Computed values

Crystal  Case  Theory  Remark  Defect-pair binding energy with a neighbouring V_Cu (positive: attractive, negative: repulsive) [eV]  ΔE‡ for the hop into a neighboring Cu vacancy [eV]
amorphous Cu$_{50}$Ta$_{50}$ with one Cu atom replaced by Ge  mean over sites  r²SCAN  not checked against measurements; a learned potential made the glass; only 1 site gave a value; sites were chosen for an easy hop of the host's atom  0.17  1.57